First-principles data

Task: estimate the r²SCAN result for SrCaMgAl [F-43m].
Answer: CIELAB lightness L* 84, CIELAB a* -4, b* value -2 and CIE 1976 a,b chroma 4